{"compound": "a-GaZnO (Ga:Zn = 1:1)", "system": "O atom (bonded to 1 Ga and 2 Zn; 3.71 Å from the defect) at interstitial H (charge +1; as a hydroxyl; nearest metals Zn at 2.3 Å, Zn at 2.3 Å, Ga at 2.4 Å, Zn at 2.5 Å and Ga at 3.0 Å)", "method": "DFT (r2SCAN)", "remark": "not checked against measurements; a learned potential made the glass; without the cell's charged background, about 0.2 eV higher per unit of positive charge; with the core hole its sign may differ", "initial-state O 1s binding-energy shift (relative to its element's mean in the defect-free film) [eV]": -0.07, "initial-state O 1s binding-energy shift (relative to the same atom without the defect) [eV]": 0.08}